With rev-vdW-DF2, we obtain for CH₃(ads) on PhEt/Ru(10-15) (PhEt coverage 1.8 nm⁻²) (1.69 nm² cell, PhEt: ethylbenzene) (remark: this method missed its lab check on clean surfaces; the clean surface's cell may differ in width) a shift in adsorption energy vs. the clean surface (positive if weaker) of 0.18 eV.